crystal; symmetry; system; method; remark; result; experiment
(112̄0) rhombohedral Al₄CdAs₄Se surface; R3m; d_slab = 4.0 Å; LDA; doubtful: it includes the strain energy of another functional's geometry; γ_surf 0.65 J/m^2; -
Pt2Cu; Cmcm; -; r2SCAN; -; "a-axis lattice constant 3.783 Å; unit-cell parameter b 11.57 Å; unit cell dimension c 3.882 Å; density 17.74 g/cc; average nearest-neighbor distance ⟨d_NN⟩ 2.660 Å; minimum nearest-neighbour distance 2.649 Å"; -
(1 0 0) monoclinic CdK₂Cl₄ surface; C2/m; d_slab = 5.7 Å; HSE06; -; theoretical energy gap 5.05 eV; -
(1 0 0) orthorhombic Zr₃SiO surface; Cmcm; d_slab = 3.5 Å; PBEsol; -; E_vac − E_F 3.36 eV; -
monoclinic ordered In₀.₇₅Ga₀.₁₂₅Al₀.₁₂₅N; Cm; neutral N vacancy (V_{N}) (site 4 of 8), 32-atom simulation cell; HSE06; -; "theoretical widest gap in the density of states around E_F 1.831 eV; theoretical occupied-unoccupied gap 0.000 eV"; -
orthorhombic WNb₅C₂N₄; Imm2; neutral Nb vacancy (V_{Nb}) (site 3 of 3), 24-atom simulation cell; HSE06; -; near-Fermi-level density of states (DOS, window half-width ≈ 0.4 eV) 0.262 states/eV per atom; -
4Ha-NbSe₂; -; Cd on the Nb site (Cd_{Nb}) (site 3 of 3), site fraction 1/12; r²SCAN+D3(BJ); -; "a-axis lattice constant 3.491 Å; unit cell dimension c 25.36 Å; average distance from the dopant site to its 6 nearest neighbors 2.810 Å; change in average atomic volume 1.871 %"; -
Te; P212121; (010) surface, 4.2 Å film; HISS+SOC; -; E_vac − E_CBM 4.23 eV; Te (hexagonal, P3121): electron affinity 4.44 eV
Ni6SnTeSe; I4mm; (100) surface, 3.7 Å film; LDA; -; E_vac − E_F 4.62 eV; -
Pb3Sn2HgTe6; Pm; Sb substituting for Te (next to 5 Pb and 1 Sn), 1 in 12; BLYP; doubtful: it includes the strain energy of another functional's geometry; ΔE_sub 1.23 eV; -
tetragonal NiRh₅Mg₂B₂; P4/mbm; neutral Ni vacancy (V_{Ni}), 40-atom simulation cell; HSE06; -; "near-Fermi-level density of states (DOS, window half-width ≈ 0.4 eV) 0.290 states/eV per atom; spin polarisation in the vicinity of the Fermi level -6.78 %; max. atomic spin moment m_s 1.365 μB"; -
cubic AgAuCa₂; Fm3̄m; Pd on the Au site (Pd_{Au}), site fraction 1/8; rMS-RPBEl; doubtful: it includes the strain energy of another functional's geometry; ΔE_sub 0.37 eV; -
(112̄0) trigonal Ir₂Fe surface; P3̄m1; d_slab = 6.7 Å; HSE06; -; total magnetic moment per atom 1.40 μB per atom; -
rhombohedral TlAsTe₂; R3m; neutral interstitial Cu atom (Cuᵢ), 28-atom simulation cell; r2SCAN; -; maximum change in position of a host atom 0.747 Å; -
tetragonal ZrRb₂Cl₄Br₂; I4/m; -; MACE-MPA-0 (machine-learned potential); -; V/N 35.0 Å³/atom; -
Sr3Fe2O7; I4/mmm; N substituting for O (site 1 of 3), 1 in 28; r2SCAN; -; "near-Fermi-level density of states (DOS, window half-width ≈ 0.4 eV) 0.179 states/eV per atom; spin polarisation in the vicinity of the Fermi level 14.23 %; total spin moment per cell 30.36 μB; max. atomic spin moment m_s 3.300 μB"; -
ordered Sn₀.₅Ge₀.₅S₀.₇₅Se₁.₂₅; -; In on the Ge site (In_{Ge}) (next to 2 S and 4 Se) in a sheet, site fraction 1/4; HSE06; -; "theoretical widest gap in the density of states around E_F 1.006 eV; theoretical occupied-unoccupied gap 0.000 eV"; -
monoclinic BiCaO₂Cl; P2₁/m; -; GW (G0W0@PBE); -; theoretical min. direct gap 5.236 eV; -
tetragonal Rb₂N₃I; P4/mbm; Se on the N site (Se_{N}) (5-fold site), site fraction 1/12; r²SCAN0; -; "theoretical occupied-unoccupied gap 2.663 eV; total spin moment per cell 1 μB; max. atomic spin moment m_s 0.235 μB"; -
orthorhombic Au₆LuY; Pmm2; -; r²SCAN+rVV10; -; theoretical energy gap 0.00 eV; -
Sc2ZrIn; -; (100) film, about 13 Å thick ({110} on the underlying tetragonal axes), with Ti for the outermost Sc; HISS; -; theoretical energy gap 0.00 eV; -
triclinic KMgH₉C₂O₁₀; P1̄; neutral O vacancy (V_{O}) (site 4 of 5), 46-atom cell, μ_i = μ_i(pure element); SevenNet-l3i5 (machine-learned potential); -; formation energy 4.51 eV; -
RbSr2TaO5; Immm; (010) surface, 12.5 Å film; EV93; -; ionization energy 4.31 eV; -
(1 0 0) triclinic Ni₃PdFe surface; P1̄; d_slab = 8.2 Å; PBEsol; -; total magnetic moment per atom 1.04 μB per atom; -